[PET-OMat-S (machine-learned potential)] CdHg3Te2Se2 in C2, monoclinic: shear modulus (Hill average) = 14.00 GPa, Young's modulus (Hill average) = 37.25 GPa, highest zone-centre vibration of the computed cell = 163.1 cm⁻¹, energy of mixing from CdHg3Se4 and CdHg3Te4 in the I-42m structure = 3.451 meV/atom, Poisson's ratio (Hill average) = 0.331, longitudinal speed of sound in a polycrystal = 2.818 km/s